Computed values

homogeneous gas reaction in which MoO2F2 and Si2H6 swap ligands to yield MoH(O)2F and SiH3SiH2F
functional: transition-state theory with Eckart tunneling on PW6B95-D3(BJ)//ωB97X-D3(BJ)
remark: not checked against measurements
common logarithm of the high-pressure limiting rate coefficient in cm³ molecule⁻¹ s⁻¹ at 100 °C: -23.4
common logarithm of the high-pressure limiting rate coefficient in cm³ molecule⁻¹ s⁻¹ at 200 °C: -21.4
common logarithm of the high-pressure limiting rate coefficient in cm³ molecule⁻¹ s⁻¹ at 300 °C: -20.1
common logarithm of the high-pressure limiting rate coefficient in cm³ molecule⁻¹ s⁻¹ at 400 °C: -19.2